{"formula": "Sc₇Si₂Te₂", "sg": "Imm2", "xc": "r2SCAN", "ρ_calc [g/cm3]": 4.26, "decomposition energy ΔEd (compound minus competing phases) [meV atom⁻¹]": 35, "crystal binding energy relative to isolated atoms [eV atom⁻¹]": 4.69, "total density of states (TDOS) at EF [per eV per atom]": 0.62}